Calculated properties

Al4CuNiRu4 (P4/m, #83) was studied in optB88-vdW (remark: doubtful: it includes the strain energy of another functional's geometry), where its formation energy referenced to the P4/m phases of CuAl2Ru2 and NiAl2Ru2 equals 0.614 meV/atom.